DFT results

Within DFT (PBEsol), Ta3Nb in Fm-3m is found to have a mean atomic volume of 17.6 Å^3/atom.